Calculated properties

When YLaSi₂O₇ (space group C2, #5) is calculated with PBEsol, the enthalpy of formation is -3.27 eV per atom.

We ran MACE-MPA-0 (machine-learned potential) on Mn5Co4Pd (space group P4/m) and found that its enthalpy of formation is -0.04 eV per atom.

We ran PBEsol on HfSi3O8 (space group P3m1) and found that its enthalpy of formation is -2.94 eV per atom.

We ran PBEsol on SbAuPdSn (space group P3m1) and found that its enthalpy of formation is -0.34 eV per atom.

When ordered Hf₀.₅Zr₀.₅N (space group P4/nmm, #129) is calculated with PBEsol (remark: doubtful: it includes the strain energy of another functional's geometry), the enthalpy of formation is -1.96 eV per atom.

We ran PBEsol on TiNbCN (space group P3m1, #156) and found that its enthalpy of formation is -0.85 eV per atom.

We ran r2SCAN on B2 CoFe (space group Pm3̄m, #221) (remark: doubtful: it includes the strain energy of another functional's geometry) and found that its enthalpy of formation is -0.23 eV per atom.

When LaScB₆C₆ (space group R3m, #160) is calculated with rev-vdW-DF2 (remark: doubtful: it includes the strain energy of another functional's geometry), the enthalpy of formation is -0.06 eV per atom.

We ran PBE on In₃Sn (space group C2/m, #12) (remark: doubtful: it includes the strain energy of another functional's geometry) and found that its enthalpy of formation is 0.03 eV per atom.

When ScGe2SbTe5 (space group P3m1) is calculated with PBEsol (remark: doubtful: it includes the strain energy of another functional's geometry), the enthalpy of formation is -0.40 eV per atom.

We ran optB88-vdW on ordered GaP₀.₈As₀.₂ (space group Imm2, #44) (remark: doubtful: it includes the strain energy of another functional's geometry) and found that its enthalpy of formation is -0.41 eV per atom.

When HfNbGe₂O₈ (space group I4̄m2, #119) is calculated with MACE-MPA-0 (machine-learned potential), the enthalpy of formation is -2.46 eV per atom.